Calculated properties

[r2SCAN+U] MgFeF5 [#15]: crystal density = 3.39 g cm⁻³, decomposition energy (negative if stable) = 61 meV/atom
[r2SCAN+D4] PH2F3 [#1]: theoretical band gap = 6.74 eV
[r2SCAN] Li2CrN2 [#14]: ΔH_f = -0.70 eV/atom
[PBE] Lu7Pt2S2 [Imm2]: cell volume per atom = 22.9 Å³/atom
[DD-r2SCANH with spin-orbit coupling] KPSe2S [#71]: smallest vertical gap relative to the band gap E_g, both from DD-r2SCANH = 0.04 eV
[r2SCAN] Na5EuO4 [#111]: cell volume per atom = 15.6 Å³/atom
[r2SCAN+U] V5F12 [#5]: largest site-resolved magnetic moment = 2.23 Bohr magnetons, magnetization = 0.40 T, FM stabilisation energy against the most favourable competing order = -21.7 meV per magnetic atom
[r2SCAN] SrZn2Sn2 [P21/m]: cell volume per atom = 24.3 Å³/atom
[PBEsol+DMFT at 600 K] CaMnO2 [#227], double counting: following, kelvin: 600: magnetic-ion contribution to the states at the poorer edge of the DMFT gap (0 if there is no gap or a wide band sets it) = 0.0 %, mean persistent Mn moment (DMFT) = 4.9 Bohr magnetons
[r2SCAN+rVV10] CsPbCl3 [Cmcm]: crystal density = 4.52 g cm⁻³, decomposition energy (negative if stable) = 13 meV/atom, cohesion energy = 3.39 eV/atom [lab value: CsPbCl3 (cubic perovskite, Pm-3m): density 4.168 g/cm³ (323 K, X-ray density)]
[r2SCAN linear response] CsTcP [#129]: spin-wave bandwidth (linear response) = 219 meV, Curie-Weiss temperature from linear response = 167 K
[r2SCAN] RbNa3SnO3 [R-3]: theoretical band gap = 2.44 eV